We ran v2-sregTM on Rh5Ni2 (space group I4/mmm) (at 6 GPa) and found that its magnetic moment is 0.16 μB/atom.

We ran DFT (r2SCAN) on Ti2RuFeO6 (space group Cm) and found that its D(E) averaged from about 0.2 eV below to about 0.2 eV above E_F is 0.129 states/eV per atom, its near-E_F spin polarization is -62.45 % and its maximum site-projected spin moment is 3.690 μ_B.

We ran DFT (PBEsol) on Cd4Zn2S3Te3 (space group Cm) (-1% biaxial strain in the (001) plane) and found that its mean atomic volume is 26.5 Å^3/atom.

We ran SevenNet-0 (machine-learned potential) on Fe2Co3Pd4 (space group C2/m) (remark: doubtful: it relaxed to a cell whose proportions differ from the given one's by over 8%) and found that its isotropic shear modulus μ (Hill approximation) is 41.04 GPa, its E_VRH is 113.0 GPa, its Poisson's ratio ν_H in the Hill approximation is 0.377, its longitudinal acoustic velocity (polycrystalline average) is 4.589 km/s, its transverse acoustic velocity v_T in polycrystalline form is 2.040 km/s and its elastic Debye temperature θ_D is 288.8 K.